Simulation summary

Crystal & Case & Method & Remark & VBM depth below vacuum [eV] \\
\hline
BiSbSe$_{3}$ & two-dimensional (2D) nanosheet, bilayer, 0° twist, Se atop Sb & rev-vdW-DF2 & doubtful & 5.62 \\